Calculated properties

Task: estimate the HSE06 ΔSCF on r²SCAN+rVV10 geometries result for a surface Zn atom (bonded to 4 O, and to F of the adsorbate; 1.2 Å below the adsorbate-free surface's top heavy atom) beside intact adsorbed BF3 on hydroxyl-terminated wurtzite ZnO(0001) with bridging OH at a surface density of 5.6 nm⁻² (surface coverage 0.92 nm⁻²) (remark: its lab check passed, but had no case like this; the slab has an unscreened polarization field; the slab's own field lowers the top's lines by roughly 0.2 eV against the substrate's; its calibration, in a metal, may not carry over; a bond of the surface opens).
Answer: Zn 2p3/2 core-level binding energy (CLBE, from the surface's pre-adsorption vacuum level, aligned to one measured peak) 1024.61 eV

Task: estimate the RPBE ΔSCF on r²SCAN+rVV10 geometries result for a Zn atom (bonded to 2 C, and to N and 2 Ta of the surface) of intact adsorbed ZnEt2 on bare cubic TaN(100), distorted (coverage 0.65 per nm²) (remark: its lab check passed, but had no case like this; the thin slab distorts; the surface is metastable, as it has a lower form; the slab is probably too thin, so it may be 0.4 eV off; its calibration, in a metal, may not carry over).
Answer: Zn 2p3/2 core-level binding energy (CLBE, Fermi-level reference, aligned to one measured peak) 1022.38 eV

Task: estimate the PBEsol ΔSCF on r²SCAN+rVV10 geometries result for a Zn atom (bonded to 3 Pt of the surface) of the adsorbed product of the step ZnEt* → Zn* + Et* (earlier: ZnEt2 dissociates at its bond to Et) on adsorbate-free Pt (111) facet (surface coverage 0.94 nm⁻²) (remark: its lab check passed, but had no case like this; the program warned about the relaxation's electronic state; its calibration, in a metal, may not carry over; the product may have lower forms).
Answer: Zn 2p3/2 core-level binding energy (CLBE, Fermi-level reference, aligned to one measured peak) 1020.91 eV

Q: What does r²SCAN ΔSCF on r²SCAN+rVV10 geometries give for a surface Zn atom (bonded to 4 O; 2.6 Å below the adsorbate-free surface's top heavy atom) beside the adsorbed product of the step O-Si(OEt)3* + H2O → O-Si(OH)(OEt)2* + EtOH (earlier: Si(OEt)4 binds at O-H and loses OEt as EtOH) on a-InGaZnO<sub>4</sub> (6.9 OH/nm²) (surface coverage 0.86 nm⁻²) (remark: its lab check passed, but had no case like this; one small patch, and a learned potential made the glass; the surface is metastable, as it has a lower form; its calibration, in a metal, may not carry over; the product may have lower forms)?
A: The Zn 2p3/2 core-level binding energy (CLBE, from the surface's pre-adsorption vacuum level, aligned to one measured peak) is 1025.94 eV.